Q: What does optB88-vdW give for Ir4Mo11La (P1, #1) (well-separated dopants) (remark: doubtful: the cells may differ in a second way, such as a distortion that only some of them made, so their differences needn't come from the stated change)?
A: The density of states within about 0.4 eV of the Fermi level is 1.019 states/eV per atom.

Q: What does DFT (PBEsol) give for the (010) surface of Rh6MnCr5 (Cmmm, #65) (5.6 Å thin film) (remark: not the ground state; doubtful)?
A: The work function is 4.8 eV.

Task: estimate the optB86b-vdW result for Ge at the Si position (Ge_Si) (site 2 of 3) in Fe11Si5 (Pm-3m, #221) (site fraction 1/10).
Answer: density of states within about 0.4 eV of the Fermi level 0.788 states/eV per atom, net spin moment of the cell 24.08 μB and largest spin moment on one atom 2.540 μB

Q: What does DFT (PBEsol) give for a neutral N vacancy (V_N) (site 1 of 3) in Ga6N5P (R3, #146) (24-site supercell, all Δμ = 0 relative to the elemental phases) (remark: doubtful)?
A: The formation energy is 3.0 eV.

Q: What does PET-MAD-S 1.6 (machine-learned potential) give for Ga5PSb4 (Imm2)?
A: The formation energy is -0.3 eV per atom.

Task: estimate the hybrid DFT (HSE06) result for the (110) surface of CdBa (Pm-3m, #221) (11.7 Å thin film).
Answer: density of states within about 0.2 eV of the Fermi level 0.709 states/eV per atom

Q: What does DFT (r2SCAN) give for Ga3N2P (R3, #146)?
A: The lattice constant a is 5.909 Å and the lattice constant c is 16.79 Å.

Q: What does HLE17 give for Mn at the Cu position (Mn_Cu) in stannite-type SnCdCu2Te4 (dopant: Mn, 25%) (remark: doubtful: the moment doesn't fit the electron count, so bands are partly filled on this k-mesh)?
A: The net spin moment of the cell is 4.27 μB and the largest spin moment on one atom is 4.399 μB.

Task: estimate the WC result for PdRhSc2 (P4/mmm, #123).
Answer: density of states within about 0.2 eV of the Fermi level 0.579 states/eV per atom and mean Fermi velocity 5.150 10⁵ m/s

Task: estimate the DFT (r2SCAN) result for PtNiFe6B8 (C2, #5).
Answer: net magnetic moment 0.5 μB per atom

Q: What does DFT (PBEsol) give for the (101) surface of Zr2N2O (I4/mmm, #139) (3.8 Å thin film)?
A: The surface energy is 1.0 J/m².

Task: estimate the AM05 result for the (10-10) surface of GaCu4Pt (P-3m1, #164) (10.8 Å thin film).
Answer: density of states within about 0.2 eV of the Fermi level 0.343 states/eV per atom